MgCo3Al2 in P4/mmm | AM05 | formation energy from the elements -0.35 eV atom⁻¹
Ag5SnSb in P4/mmm | PET-OMat-S (machine-learned potential) (remark: doubtful: it relaxed to a cell whose proportions differ from the given one's by over 8%) | formation energy from the elements 0.04 eV atom⁻¹
Mg2SSe in P-4m2 | r2SCAN | formation energy from the elements -1.15 eV atom⁻¹
Zr3S2Se4 in P-3m1 | optB86b-vdW | formation energy from the elements -1.49 eV atom⁻¹
ordered Ga0.4Al0.6P0.4Sb0.6 in R3m | r²SCAN+SOC (remark: doubtful: it includes the strain energy of another functional's geometry) | formation energy from the elements -0.34 eV atom⁻¹
Mg2Sb2Se3SI2 in Cm | r²SCAN+SOC | formation energy from the elements -0.87 eV atom⁻¹
MgZn2P2 in P-3m1 | r2SCAN | formation energy from the elements -0.48 eV atom⁻¹
IrRhZnSi in F-43m | r2SCAN | formation energy from the elements -0.57 eV atom⁻¹